Calculated properties

When intermetallic Sr6Rh2Ag (P-31m) is calculated with SevenNet-0 (machine-learned potential) (remark: without LO-TO splitting), the top optical phonon is 141 cm⁻¹. We ran DFT-PBEsol on niobium sulfide (Nb5S2) (I4/mmm) (remark: without LO-TO splitting) and found that its top optical phonon is 303 cm⁻¹. We ran SevenNet-0 (machine-learned potential) on intermetallic ScPtIn2 (I4/mmm) (remark: doubtful: it relaxed to a cell whose proportions differ from the given one's by over 8%; without LO-TO splitting) and found that its top optical phonon is 204 cm⁻¹. We ran PET-OMAD-S (machine-learned potential) on pentacopper silicide (Cu5Si) (P-62m) (remark: without LO-TO splitting) and found that its top optical phonon is 289 cm⁻¹. When intermetallic Mg2Rh (P-62m) is calculated with PET-OMat-S (machine-learned potential) (remark: without LO-TO splitting), the top optical phonon is 338 cm⁻¹. When intermetallic ZrAuAl2 (Cmcm) is calculated with DFT-PBEsol (remark: without LO-TO splitting), the top optical phonon is 374 cm⁻¹. When cadmium zinc telluride (Cd4ZnTe5) (I-4) is calculated with DFT-PBEsol (remark: without LO-TO splitting), the top optical phonon is 172 cm⁻¹. When intermetallic Mn5Co (Cmmm) is calculated with MEAM (force field) (remark: without LO-TO splitting), the top optical phonon is 212 cm⁻¹. When Ti2TaCo3 (P4/mmm) is calculated with EAM (force field) (remark: doubtful: it relaxed to a cell whose proportions differ from the given one's by over 8%; without LO-TO splitting), the top optical phonon is 296 cm⁻¹. We ran DFT-PBEsol on NiAuSn6 (C2/m) (remark: without LO-TO splitting) and found that its top optical phonon is 250 cm⁻¹. When Hf2S3Te (Pm) is calculated with rVV10 (remark: without LO-TO splitting), the top optical phonon is 306 cm⁻¹. We ran DFT-PBEsol on palladium tin sulfide (PdSnS) (Pca2_1) (remark: without LO-TO splitting) and found that its top optical phonon is 314 cm⁻¹.